First-principles data

compound, space group, system, method, remark, conduction band minimum below the vacuum level [eV]
MgHfO3, R-3, "(10-11) surface, 17.5 Å film", HSEsol, -, 2.13
Al2GeTe, I-42d, "(110) surface, 6.3 Å thick film", MS-PBEl, -, 4.85
gallium diiodide (GaI2), C2, "(100) surface, 20.6 Å thick film", r2SCAN, -, 3.87
thallium cobalt trichloride (TlCoCl3), P63/mmc, "(10-10) surface, 11.7 Å thick film", r2SCAN, "doubtful: the run may have ended in a false, metastable or unconverged electronic or spin state", 5.37
SiSn, Fmmm, "(001) surface, 11.0 Å film, hydrogen-capped", r2SCAN+SOC, -, 4.02
Cu2InAlTe4, I-4, "(100) surface, 9.1 Å film", PBEsol, -, 3.89
wurtzite lithium bromide, P63mc, "(10-10) surface, 3.6 Å thick film", PBEsol+D3, -, 1.94
Mn2TiSe4, Cm, "(010) surface, 7.0 Å thick film", HISS, -, 4.34
lead sesquioxide (Pb2O3), P21/c, "(001) surface, 10.8 Å thick film", PBEsol, -, 4.75
Mg2CdZn2S5, I-4m2, "(100) surface, 3.9 Å thick film", AM05, -, 2.87
In4AlPAs4, I-4m2, "(100) surface, 8.4 Å film", r2SCAN+D3(BJ)-ATM, -, 3.84
CsPdO6I, P312, "(11-20) surface, 7.7 Å film", r2SCAN, -, 5.73
KAuC2, P4/mmm, "(110) surface, 6.0 Å film", BEEF-vdW, -, 2.78
WMo2Se3Te3, -, "neutral Se-on-Te antisite (next to 2 Mo and 1 W) in a sheet, 27-atom cell", LDA, doubtful, 3.92
CaMgSb2, -, "(100)-oriented film, approximately 9 Å in thickness, {100}-oriented with respect to the parent tetragonal axes", PBEsol, -, 3.67
hexagonal cesium vanadium trichloride, -, "(11-20) surface, 14.4 Å thick film", r2SCAN, not the ground state, 2.48